r²SCAN run on BaMn2N2 (I4/mmm, No. 139) finished: net spin moment = 0.00 Bohr magnetons per atom
r²SCAN+rVV10 run on Cs2NiGeCl6 (Fm-3m, No. 225) finished: maximum local moment m_max = 1.54 μB, volume magnetization μ_0M = 0.00 T, energy by which FM order is favored over the best competing order = -47 meV per magnetic atom
r²SCAN+rVV10 run on Cs2AgBi (Cmcm, No. 63) finished: mass density = 5.93 g/cm³, energy above the lowest-energy combination of other phases = 92 meV/atom, E_coh per atom = 2.15 eV per atom, DOS at E_F = 0.08 per eV per atom
r²SCAN+rVV10 run on Au2I5Br (P1, No. 1) finished: E_latt = 160.9 kJ/mol
r²SCAN run on CeTl3 (Pm-3m, No. 221) finished: V/N = 28.1 Å³ per atom
HSE run on Cs2MgSiO4 (I-4, No. 82) finished: calculated direct band gap = 6.00 eV
r²SCAN+U run on Ca2MnGeO6 (P2_1/c, No. 14) finished: mass density = 4.87 g/cm³, energy above the lowest-energy combination of other phases = 50 meV/atom
HSE run on Ruddlesden–Popper NaSmTiO4 (P4/nmm, No. 129) (remark: 4f levels left out) finished: calculated direct band gap = 4.31 eV
r²SCAN+rVV10 run on CaAs2O6 (P-31m, No. 162) finished: mass density = 4.64 g/cm³, energy above the lowest-energy combination of other phases = -84 meV/atom, E_coh per atom = 4.82 eV per atom
r²SCAN run on CoAlO3 (R3c, No. 161), species: Fe finished: energy released on reaction with solid Fe = 1.93 eV per Fe atom, first-step iron uptake by weight of starting material = 10.4 %
r²SCAN+U run on NiMn4F10 (P4_2/mnm, No. 136) finished: E_f = -2.82 eV per atom
G0W0 from HSE06 run on BiClF8 (Cmcm, No. 63) finished: lowest direct QP gap from one-shot GW starting from HSE06 = 7.15 eV, minimum direct gap minus fundamental gap (G0W0 on HSE06) = 0.00 eV